At the B2GP-PLYP-D3(BJ)//ωB97X-D3(BJ) level, the gas-phase dissociation MgCp(tBu) → MgCp + tBu (remark: not checked against measurements) shows a bond dissociation energy at 0 K of 2.08 eV.

At the B2GP-PLYP-D3(BJ)//ωB97X-D3(BJ) level, the gas-phase dissociation Cr(OAc)3 → Cr(OAc)2 + OAc (remark: not checked against measurements) shows a bond dissociation energy at 0 K of 3.45 eV.

At the PBE0-D3(BJ)//ωB97X-D3(BJ) level, the dissociation of gaseous Cr(CO)$_5$(NH$_3$) into Cr(CO)$_5$ and NH$_3$ (remark: not checked against measurements) shows a bond dissociation energy at 0 K of 1.23 eV.

According to CCSD(T)//ωB97X-D3(BJ), the gas-phase dissociation MoCpCl(CO) → MoCpCl + CO (remark: not checked against measurements; some of this molecule's thresholds have a large triples correction) has a bond dissociation energy at 0 K of 1.34 eV.

At the CCSD(T)//ωB97X-D3(BJ) level, the gas-phase dissociation In(SiCl3)Cl2 → InCl2 + SiCl3 (remark: not checked against measurements) shows a bond dissociation energy at 0 K of 2.56 eV.

According to PBE0-D3(BJ)//ωB97X-D3(BJ), the gas-phase dissociation ScCl3(PMe3) → ScCl2(PMe3) + Cl (remark: not checked against measurements) has a bond dissociation energy at 0 K of 5.38 eV.

According to ωB97M-V//ωB97X-D3(BJ), the gas-phase dissociation CrCp(OH) → CrCp + OH (remark: not checked against measurements) has a bond dissociation energy at 0 K of 4.44 eV.

According to PBE0-D3(BJ)//ωB97X-D3(BJ), the gas-phase dissociation CrCp(CO)2(NO) → Cr(CO)2(NO) + Cp (remark: not checked against measurements; the double hybrid and the other functionals disagree) has a bond dissociation energy at 0 K of 4.25 eV.

At the ωB97M-V//ωB97X-D3(BJ) level, the gas-phase dissociation IrCp(vtms)(CO) → Ir(vtms)(CO) + Cp (vtms: vinyltrimethylsilane) (remark: not checked against measurements) shows a bond dissociation energy at 0 K of 4.02 eV.

According to PBE0-D3(BJ)//ωB97X-D3(BJ), the gas-phase dissociation MgPh2 → MgPh + Ph (remark: not checked against measurements) has a bond dissociation energy at 0 K of 2.87 eV.

At the CCSD(T)//ωB97X-D3(BJ) level, the gas-phase dissociation Ir(CO)(PMe3) → Ir(PMe3) + CO (remark: not checked against measurements) shows a bond dissociation energy at 0 K of 2.21 eV.

At the PBE0-D3(BJ)//ωB97X-D3(BJ) level, the gas-phase dissociation Hf(GeH3)(NMe2)3 → Hf(NMe2)3 + GeH3 (remark: not checked against measurements) shows a bond dissociation energy at 0 K of 3.12 eV.

At the r2SCAN-D4//ωB97X-D3(BJ) level, the gas-phase dissociation WCl5(py) → WCl4(py) + Cl (py: pyridine) (remark: not checked against measurements) shows a bond dissociation energy at 0 K of 2.95 eV.

According to ωB97M-V//ωB97X-D3(BJ), the gas-phase dissociation Mg(NEtMe)2 → Mg(NEtMe) + NEtMe (remark: not checked against measurements) has a bond dissociation energy at 0 K of 3.05 eV.

At the B2GP-PLYP-D3(BJ)//ωB97X-D3(BJ) level, the gas-phase dissociation Sc(tBu)Cl2 → Sc(tBu)Cl + Cl (remark: not checked against measurements) shows a bond dissociation energy at 0 K of 5.41 eV.

According to ωB97M-V//ωB97X-D3(BJ), the gas-phase dissociation Co(CO)2(NO)(NMe3) → Co(CO)(NO)(NMe3) + CO (remark: not checked against measurements; spin-contaminated) has a bond dissociation energy at 0 K of 1.06 eV.

According to r2SCAN-D4//ωB97X-D3(BJ), the gas-phase dissociation AsH(OiPr)2 → As(OiPr)2 + H (remark: not checked against measurements) has a bond dissociation energy at 0 K of 2.81 eV.

According to PBE0-D3(BJ)//ωB97X-D3(BJ), the gas-phase dissociation Co(vtms)(CO)(NO) → Co(vtms)(NO) + CO (vtms: vinyltrimethylsilane) (remark: not checked against measurements) has a bond dissociation energy at 0 K of 1.42 eV.

At the ωB97M-V//ωB97X-D3(BJ) level, dissociation of hexafluoroacetylacetonate from ZrCl$_3$(hfac) in the gas phase (hfac: hexafluoroacetylacetonato) (remark: not checked against measurements) shows a bond dissociation energy at 0 K of 5.06 eV.

According to B2GP-PLYP-D3(BJ)//ωB97X-D3(BJ), the gas-phase dissociation TeCl(OSiMe3) → TeCl + OSiMe3 (remark: not checked against measurements) has a bond dissociation energy at 0 K of 2.93 eV.

According to CCSD(T)//ωB97X-D3(BJ), the gas-phase dissociation Al(iPr)3 → Al(iPr)2 + iPr (remark: not checked against measurements) has a bond dissociation energy at 0 K of 3.06 eV.

At the CCSD(T)//ωB97X-D3(BJ) level, the gas-phase dissociation MgCp(SiH3) → MgCp + SiH3 (remark: not checked against measurements) shows a bond dissociation energy at 0 K of 2.64 eV.

According to r2SCAN-D4//ωB97X-D3(BJ), the gas-phase dissociation Mo(C2Me2)(CO)5 → Mo(CO)5 + MeC≡CMe (C2Me2: 2-butyne) (remark: not checked against measurements) has a bond dissociation energy at 0 K of 1.13 eV.

At the ωB97M-V//ωB97X-D3(BJ) level, the gas-phase dissociation Sc(OH)(OiPr)2 → Sc(OiPr)2 + OH (remark: not checked against measurements) shows a bond dissociation energy at 0 K of 5.40 eV.

At the PBE0-D3(BJ)//ωB97X-D3(BJ) level, the gas-phase dissociation BMe2Ph → BMe2 + Ph (remark: not checked against measurements) shows a bond dissociation energy at 0 K of 4.82 eV.

According to r2SCAN-D4//ωB97X-D3(BJ), the gas-phase dissociation Nb(O)H(OiPr)2 → NbH(OiPr)2 + O (remark: not checked against measurements) has a bond dissociation energy at 0 K of 7.77 eV.

According to ωB97M-V//ωB97X-D3(BJ), the gas-phase dissociation Zr(SiH3)(NMe2)3 → Zr(SiH3)(NMe2)2 + NMe2 (remark: not checked against measurements) has a bond dissociation energy at 0 K of 4.04 eV.

According to B2GP-PLYP-D3(BJ)//ωB97X-D3(BJ), the gas-phase dissociation Hf(NMe2)3(NSi2H6) → Hf(NMe2)3 + NSi2H6 (remark: not checked against measurements) has a bond dissociation energy at 0 K of 5.35 eV.

At the ωB97M-V//ωB97X-D3(BJ) level, the gas-phase dissociation As(NEtMe)2(OH) → As(NEtMe)2 + OH (remark: not checked against measurements) shows a bond dissociation energy at 0 K of 3.67 eV.

According to r2SCAN-D4//ωB97X-D3(BJ), the gas-phase dissociation Fe(chd)(CO)3 → Fe(CO)3 + chd (chd: 1,3-cyclohexadiene) (remark: not checked against measurements; the double hybrid and the other functionals disagree) has a bond dissociation energy at 0 K of 2.74 eV.

At the B2GP-PLYP-D3(BJ)//ωB97X-D3(BJ) level, the gas-phase dissociation Ti(OMe)4(SMe2) → Ti(OMe)3(SMe2) + OCH3 (remark: not checked against measurements) shows a bond dissociation energy at 0 K of 4.12 eV.